The reaction AsH2C(CH3)3(g) → AsHC(CH3)3* + H* (dissociative adsorption; AsHC(CH3)3 goes to the In atom and H to the P atom) at two top atoms that face each other across a trough (bare In and bare P) on clean InP(110) (1.47 nm² cell) was studied in r²SCAN+rVV10, where its As-In distance at the transition state (a bond that the reaction forms) equals 2.68 Å, its H-P distance at the transition state (a bond that the reaction forms) equals 1.64 Å, its As-H distance at the transition state (a bond that the reaction breaks) equals 1.92 Å and its lower bound on the transition state's imaginary frequency equals 455 cm-1.